Simulation summary

HSE06 gives orthorhombic NbGa in #63 a transverse speed of sound in a polycrystal of 3.009 km/s and an elastic Debye temperature of 394.4 K. PET-MAD-S 1.6+D3(BJ) (machine-learned potential) predicts that rhombohedral AlRhF6 in #148 has a transverse speed of sound in a polycrystal of 3.289 km/s and an elastic Debye temperature of 485.5 K. r2SCAN predicts that orthorhombic SnGeSi2O8 in #65 has a transverse speed of sound in a polycrystal of 5.315 km/s and an elastic Debye temperature of 838.3 K. BEEF-vdW gives monoclinic MgAs3P in #7 a transverse speed of sound in a polycrystal of 2.659 km/s and an elastic Debye temperature of 307.4 K.